{"formula": "Mg2Zn3CdSe4Te2", "sg": "No. 1", "xc": "r2SCAN+D3(BJ)", "remark": "doubtful: it includes the strain energy of another functional's geometry", "formation energy [eV per atom]": -0.90}
{"formula": "BaCa2Mg", "sg": "No. 123", "xc": "MACE-MPA-0 (machine-learned potential)", "formation energy [eV per atom]": -0.02}